Q: What does evGW0@r2SCAN give for CsYHgSe3 (space group No. 63) (uniaxially strained by -0.75% along [010])?
A: The theoretical bandgap is 2.74 eV.
As measured, unstrained CsYHgSe3 (orthorhombic, Cmcm) has an optical gap of 2.54 eV (single crystal, (001) face).

Q: What does HSE06+D3(BJ) give for Al2CF2 (space group No. 166)?
A: The theoretical bandgap is 2.13 eV.

Task: estimate the WC result for TaWN2 (space group No. 164) (using the TaNbN2 cell parameters).
Answer: theoretical bandgap 0.00 eV

Task: estimate the HSE06 result for FeSi2 (space group Fm-3m) (+1.5% shear strain between [110] and [001]).
Answer: theoretical bandgap 0.00 eV
As measured, unstrained FeSi2 (β, Cmce) has a band gap of 0.89 eV (direct, optical absorption).

Task: estimate the r2SCAN+SOC result for Zr6RuRh (space group No. 139).
Answer: theoretical bandgap 0.00 eV

Task: estimate the HSE06 result for La3Ru2Ge3 (space group C2/m) (+2% biaxial strain in the (010) plane).
Answer: theoretical bandgap 0.00 eV

Task: estimate the HSE06 result for CoNi3Si4 (space group No. 146) ((11-20) biaxial strain, ε = +2%).
Answer: theoretical bandgap 0.00 eV

Task: estimate the HSE06 result for PbTiP2O8 (space group C2/m) (on the lattice of CaTiP2O8).
Answer: theoretical bandgap 3.65 eV